DFT results

compound & system & theory & Bader charge of the reacting Mo atom at the transition state [e] & Bader charge of the reacting C atom at the transition state [e] & Bader charge of the reacting H atom at the transition state [e] \\
\hline
pristine Mo(110) & reaction Mo(PhEt)2 → C16H19Mo* + H* (by C-H scission; Mo(PhEt)2 = bis(ethylbenzene)molybdenum) at a full inhibitor layer of 3-hexyne (bound by hexyne → C6H9* + ½ H2; 3.3 per nm²), less one molecule per cell,, 1.54 nm² surface unit cell & r2SCAN+rVV10 & 0.17 & -0.27 & -0.21 \\